The (110) surface of V5Sb4 (I4/m) (20.7 Å film) was studied in r2SCAN+D3(BJ)+SOC, where its DOS within ~0.2 eV of EF equals 0.672 states/eV per atom.
The (10-10) surface of Ti3TaSn2 (P-3m1) (12.1 Å film) was studied in EV93, where its DOS within ~0.2 eV of EF equals 0.939 states/eV per atom.
The (010) surface of VAu (P21/m) (8.2 Å film) was studied in PBEsol, where its DOS within ~0.2 eV of EF equals 0.806 states/eV per atom.
The (110) surface of V2MoCr (Fm-3m) (10.5 Å film) was studied in r2SCAN+rVV10, where its DOS within ~0.2 eV of EF equals 0.972 states/eV per atom.